Computed values

amorphous Si2N2O with 1.7 NH2, 3.4 OH and 3.4 NH per nm², HfCl4 adsorbed on a full inhibitor layer of (dimethylamino)trimethylsilane (bound by SiMe3(NMe2) + H* → SiC3H9* + C2H7N; 2.5 per nm²), 1.18 nm² cell
functional: r2SCAN+rVV10
remark: one patch of a glass that a learned potential made; the slab has a lower form
nearest-neighbour distance from the molecule's Cl to surface H: 2.55 Å
nearest-neighbour distance from the molecule's Hf to surface N: 2.33 Å
vertical position of the precursor's Hf atom relative to the topmost non-hydrogen atom of the unperturbed layer, positive above: -1.1 Å
net Bader charge of the adsorbed molecule: -0.07 e

disordered RuO2 layer on Ru(0001), with 3.8 OH per nm² (a model of ruthenium's native oxide), HfCl4 adsorbed on a full inhibitor layer of bis(dimethylamino)dimethylsilane (bound by SiMe2(NMe2)2 + H* → SiC4H12N* + C2H7N; 1.9 per nm²), less one molecule per cell,, 1.57 nm² cell
functional: r2SCAN+rVV10
remark: one patch of a glass that a learned potential made
nearest-neighbour distance from the molecule's Cl to surface H: 1.96 Å
nearest-neighbour distance from the molecule's Hf to surface O: 2.13 Å
vertical position of the precursor's Hf atom relative to the topmost non-hydrogen atom of the unperturbed layer, positive above: -0.4 Å
net Bader charge of the adsorbed molecule: -0.16 e

amorphous SiO2 with 4.1 OH per 100 Å² of surface, MoO2Cl2 adsorbed on a full inhibitor layer of benzotriazole (bound by benzotriazole + OH* → C6H4N3* + H2O; 2.1 per nm²), less one molecule per cell,, 1.45 nm² cell
functional: r2SCAN+rVV10
remark: a better pose may have been missed; one patch of a glass that a learned potential made; the reference layer relaxed to a lower form; the slab has a lower form
nearest-neighbour distance from the molecule's Cl to surface H: 2.34 Å
nearest-neighbour distance from the molecule's Mo to surface O: 2.40 Å
vertical position of the precursor's Mo atom relative to the topmost non-hydrogen atom of the unperturbed layer, positive above: -0.2 Å
net Bader charge of the adsorbed molecule: -0.07 e

amorphous Al2O3 with 7.2 OH per 100 Å² of surface, MoCl5 adsorbed on a full inhibitor layer of trichloro(propyl)silane (bound by Si(nPr)Cl3 + H* → SiC3H7Cl2* + HCl; 2.7 per nm²), less one molecule per cell,, 1.11 nm² cell
functional: r2SCAN+rVV10
remark: one patch of a glass that a learned potential made; the slab has a lower form
nearest-neighbour distance from the molecule's Cl to surface H: 2.31 Å
nearest-neighbour distance from the molecule's Mo to surface O: 2.17 Å
vertical position of the precursor's Mo atom relative to the topmost non-hydrogen atom of the unperturbed layer, positive above: -1.7 Å
net Bader charge of the adsorbed molecule: -0.16 e

amorphous HfO2 with 6.7 OH per 100 Å² of surface, HfCl4 adsorbed on a full inhibitor layer of pyrrole (bound by pyrrole + OH* → C4H4N* + H2O; 3.3 per nm²), 1.19 nm² cell
functional: r2SCAN+rVV10
remark: one patch of a glass that a learned potential made
nearest-neighbour distance from the molecule's Cl to surface H: 2.40 Å
shortest Hf–C distance between the molecule and an inhibitor (Hf in the molecule, C in the inhibitor): 2.66 Å
vertical position of the precursor's Hf atom relative to the topmost non-hydrogen atom of the unperturbed layer, positive above: 0.2 Å
net Bader charge of the adsorbed molecule: -0.11 e

amorphous TiO2 with 4.1 OH per nm², MoCl5 adsorbed on a full inhibitor layer of (dimethylamino)trimethylsilane (bound by SiMe3(NMe2) + H* → SiC3H9* + C2H7N; 3.4 per nm²), less one molecule per cell,, 1.46 nm² cell
functional: r2SCAN+rVV10
remark: one patch of a glass that a learned potential made
nearest-neighbour distance from the molecule's Cl to surface H: 2.55 Å
nearest-neighbour distance from the molecule's Mo to surface O: 2.25 Å
vertical position of the precursor's Mo atom relative to the topmost non-hydrogen atom of the unperturbed layer, positive above: -1.3 Å
net Bader charge of the adsorbed molecule: -0.12 e

OH-terminated 4H-SiC(0001) (one OH per surface Si atom), MoCl5 adsorbed, 0.98 nm² cell
functional: r2SCAN+rVV10
remark: on the hexagonally stacked one of this polytype's two terraces
nearest-neighbour distance from the molecule's Cl to surface H: 2.70 Å
net Bader charge of the adsorbed molecule: 0.01 e

Cu2O(100) with 5.6 bridging OH per nm² (a model of copper's native oxide), MoCl5 adsorbed on a full inhibitor layer of bis(dimethylamino)dimethylsilane (bound by SiMe2(NMe2)2 + H* → SiC4H12N* + C2H7N; 1.4 per nm²), 1.43 nm² cell
functional: r2SCAN+rVV10
nearest-neighbour distance from the molecule's Cl to surface H: 2.27 Å
nearest-neighbour distance from the molecule's Cl to surface Cu: 2.64 Å
nearest-neighbour distance from the molecule's Mo to surface O: 2.17 Å
vertical position of the precursor's Mo atom relative to the topmost non-hydrogen atom of the unperturbed layer, positive above: -1.3 Å
net Bader charge of the adsorbed molecule: -1.11 e